First-principles data

crystal & space group & theory & formation energy [eV per atom] \\
\hline
PtNi2Ba2 & P-3m1 & rMS-RPBEl & -0.28 \\